Sn$_4$S$_3$Se (space group P4/mmm) by PBEsol → G$_{VRH}$ 32.77 GPa, Hill-averaged Young's modulus 83.23 GPa, C11 103.2 GPa, C12 67.09 GPa, C13 13.06 GPa, C33 150.1 GPa
MgSbO$_3$ (space group R$\bar{3}$) by SevenNet-0 (machine-learned potential) → G$_{VRH}$ 61.48 GPa, Hill-averaged Young's modulus 160.1 GPa, C11 226.2 GPa, C12 101.4 GPa, C13 87.05 GPa, C33 210.5 GPa